Relaxed structures from a DFT study of the gas-phase oxidative addition Co(CO)2(NO) + HBr → CoHBr(CO)2(NO)

They can include metastable forms and fragments. Learned potentials proposed many of the starting structures.

A free molecule (1 Br, 2 C, 1 Co, 1 H, 1 N and 3 O atoms, singlet), relaxed in ωB97X-D3(BJ):
9
pbc="F F F"
Co 0.134 -0.079 0.089
Br -1.612 -0.047 1.709
C -0.989 -0.864 -1.169
O -1.677 -1.361 -1.915
C -0.082 1.739 -0.24
O -0.209 2.849 -0.41
H 1.15 -0.056 -0.965
N 1.264 -0.838 1.111
O 2.02 -1.343 1.79

A free molecule (1 Br, 2 C, 1 Co, 1 H, 1 N and 3 O atoms, triplet), relaxed in ωB97X-D3(BJ):
9
pbc="F F F"
Co 0.225 0.047 0.061
Br 0.269 -0.979 2.179
C -1.682 -0.09 -0.337
O -2.786 -0.206 -0.537
C 0.85 -1.445 -0.817
O 1.249 -2.353 -1.36
H 0.538 0.712 -1.226
N 0.285 1.784 0.82
O 1.051 2.529 1.217

The reactants' complex (1 Br, 2 C, 1 Co, 1 H, 1 N and 3 O atoms, singlet), relaxed in ωB97X-D3(BJ):
9
pbc="F F F"
Co 0.292 -0.169 0.132
C 0.762 1.453 -0.61
O 1.128 2.426 -1.074
C -0.426 -1.138 -1.264
O -0.798 -1.771 -2.134
N 1.374 -0.935 1.204
O 2.151 -1.466 1.901
Br -1.837 0.483 1.415
H -2.645 1.118 0.43
